{"compound": "NaTl2CrF6", "space_group": "Fm-3m", "method": "PBE", "density [g/cm³]": 6.25, "energy above competing phases [meV/atom]": -35, "cohesive energy [eV/atom]": 4.02}
{"compound": "barium iridate (BaIrO3)", "space_group": "Pnma, no. 62", "method": "PBE", "density [g/cm³]": 8.15, "energy above competing phases [meV/atom]": -12, "cohesive energy [eV/atom]": 5.36, "states at Fermi level [per eV per atom]": 0.61, "lab value": "BaIrO3 (9R, C2/m): density 8.84 g/cm³ (crystallographic density)"}
{"compound": "half-Heusler LiAlSn", "method": "PBE", "density [g/cm³]": 3.77, "energy above competing phases [meV/atom]": 44, "cohesive energy [eV/atom]": 2.92}
{"compound": "AgP2O6", "space_group": "P2_1/c, no. 14", "method": "r2SCAN", "density [g/cm³]": 3.47, "energy above competing phases [meV/atom]": -28, "cohesive energy [eV/atom]": 4.77}
{"compound": "Ba3Fe(CN)3", "space_group": "P6_3/m, no. 176", "method": "r2SCAN", "density [g/cm³]": 4.41, "energy above competing phases [meV/atom]": -60, "cohesive energy [eV/atom]": 5.45, "states at Fermi level [per eV per atom]": 0.22}
{"compound": "Rb2Fe4Se3S3", "space_group": "Pm, no. 6", "method": "r2SCAN+rVV10", "density [g/cm³]": 4.10, "energy above competing phases [meV/atom]": 1, "cohesive energy [eV/atom]": 4.08}
{"compound": "FeP2O6", "space_group": "C2/c, no. 15", "method": "r2SCAN+U", "density [g/cm³]": 3.37, "energy above competing phases [meV/atom]": -35}
{"compound": "Ba-Mg-Bi compound BaMg2Bi2", "space_group": "P-3m1, no. 164", "method": "r2SCAN", "density [g/cm³]": 5.85, "energy above competing phases [meV/atom]": -101, "cohesive energy [eV/atom]": 2.80, "lab value": "density 5.95 g/cm³ (Al2CaSi2 type, X-ray density)"}
{"compound": "actinium tin bromide (AcSn2Br7)", "space_group": "Pmn2_1, no. 31", "method": "r2SCAN+rVV10", "density [g/cm³]": 5.18, "energy above competing phases [meV/atom]": 35, "cohesive energy [eV/atom]": 3.54}
{"compound": "Ca-Ni compound CaNi3", "space_group": "P6_3/mmc, no. 194", "method": "r2SCAN+rVV10", "density [g/cm³]": 5.52, "cohesive energy [eV/atom]": 4.24, "states at Fermi level [per eV per atom]": 0.94}
{"compound": "Tl2PtS2", "space_group": "Pbam", "method": "r2SCAN+rVV10", "density [g/cm³]": 9.38, "cohesive energy [eV/atom]": 3.85}
{"compound": "sodium lithium sulfide (NaLiS)", "space_group": "Pnma, no. 62", "method": "r2SCAN+rVV10", "density [g/cm³]": 2.04, "energy above competing phases [meV/atom]": -15, "cohesive energy [eV/atom]": 3.35}
{"compound": "Hf-Ti-Rh compound Hf3Ti2Rh3", "space_group": "P6_3/mcm, no. 193", "method": "r2SCAN", "density [g/cm³]": 11.22, "energy above competing phases [meV/atom]": 4, "cohesive energy [eV/atom]": 6.32, "states at Fermi level [per eV per atom]": 0.91}
{"compound": "sodium lanthanum manganese oxide (NaLaMn2O6)", "space_group": "R32, no. 155", "method": "r2SCAN+U", "density [g/cm³]": 5.77}
{"compound": "nickel trifluoride (NiF3)", "space_group": "I4_1/a, no. 88", "method": "r2SCAN+U", "density [g/cm³]": 3.20, "energy above competing phases [meV/atom]": 31}
{"compound": "half-Heusler lithium zinc antimonide", "method": "PBE", "density [g/cm³]": 4.92, "energy above competing phases [meV/atom]": 7, "cohesive energy [eV/atom]": 2.17, "lab value": "LiZnSb (GaGeLi type, P63mc): density 5.222 g/cm³"}
{"compound": "sodium bismuth hafnium oxide (NaBiHf2O6)", "space_group": "C2/m, no. 12", "method": "r2SCAN", "density [g/cm³]": 8.66, "energy above competing phases [meV/atom]": 20, "cohesive energy [eV/atom]": 6.18}
{"compound": "scandium aluminum oxide (ScAl3O6)", "space_group": "P2, no. 3", "method": "r2SCAN", "density [g/cm³]": 3.96, "cohesive energy [eV/atom]": 6.55}
{"compound": "sodium calcium silver carbide (NaCaAgC4)", "space_group": "R3m, no. 160", "method": "r2SCAN", "density [g/cm³]": 2.39, "energy above competing phases [meV/atom]": 379, "cohesive energy [eV/atom]": 4.95}
{"compound": "NaMnTe2", "space_group": "Pc", "method": "r2SCAN", "density [g/cm³]": 4.48, "cohesive energy [eV/atom]": 2.80, "states at Fermi level [per eV per atom]": 0.175, "lab value": "NaMnTe2 (P3m1): density 4.068 g/cm³ (single crystal, X-ray density, single-crystal X-ray diffraction)"}
{"compound": "copper(I) iodide (CuI)", "space_group": "Pmm2, no. 25", "method": "vdW-DF-cx", "density [g/cm³]": 6.07, "energy above competing phases [meV/atom]": 115, "lab value": "CuI (marshite, F-43m): density 5.63 g/cm³"}
{"compound": "Ru-Ir compound RuIr3", "space_group": "Pm-3m, no. 221", "method": "PBE", "density [g/cm³]": 19.68, "energy above competing phases [meV/atom]": -18, "cohesive energy [eV/atom]": 7.23, "states at Fermi level [per eV per atom]": 0.90}
{"compound": "KLu2F7", "space_group": "P4/mbm", "method": "r2SCAN+rVV10", "density [g/cm³]": 5.76, "energy above competing phases [meV/atom]": 80, "cohesive energy [eV/atom]": 5.76}
{"compound": "BaFeGe2O6", "space_group": "I4/mmm", "method": "r2SCAN", "density [g/cm³]": 4.69, "energy above competing phases [meV/atom]": 78, "cohesive energy [eV/atom]": 5.17}
{"compound": "sodium mercury fluoride (Na2HgF4)", "space_group": "Cmmm, no. 65", "method": "r2SCAN", "density [g/cm³]": 4.97, "energy above competing phases [meV/atom]": 67, "cohesive energy [eV/atom]": 3.19}
{"compound": "Cs2CrCl4F2", "space_group": "C2/m, no. 12", "method": "r2SCAN+U+rVV10", "density [g/cm³]": 3.40, "energy above competing phases [meV/atom]": 72}
{"compound": "Cs2Na2SnSe4", "space_group": "Ibam", "method": "PBE", "density [g/cm³]": 3.74, "energy above competing phases [meV/atom]": -23, "cohesive energy [eV/atom]": 2.93}
{"compound": "KMn3AsTe2", "space_group": "C2/m, no. 12", "method": "r2SCAN", "density [g/cm³]": 4.32, "cohesive energy [eV/atom]": 3.27}
{"compound": "lithium strontium osmium oxide (Li2SrOs2O7)", "space_group": "I4/mmm, no. 139", "method": "r2SCAN", "density [g/cm³]": 7.38, "energy above competing phases [meV/atom]": 24, "cohesive energy [eV/atom]": 5.23}
{"compound": "TaTeSe", "space_group": "P-3m1, no. 164", "method": "r2SCAN+D4", "density [g/cm³]": 8.42, "energy above competing phases [meV/atom]": 25, "states at Fermi level [per eV per atom]": 0.35}
{"compound": "zirconium ruthenium germanide (ZrRuGe)", "space_group": "Ima2, no. 46", "method": "r2SCAN", "density [g/cm³]": 8.89, "energy above competing phases [meV/atom]": -113, "cohesive energy [eV/atom]": 6.14, "states at Fermi level [per eV per atom]": 0.34}
{"compound": "thallium copper niobium selenide (Tl2CuNbSe4)", "space_group": "Fddd, no. 70", "method": "r2SCAN+rVV10", "density [g/cm³]": 6.61, "cohesive energy [eV/atom]": 3.92}